poyarkovite (Hg3OCl)
functional: HSE
computed band gap: 2.04 eV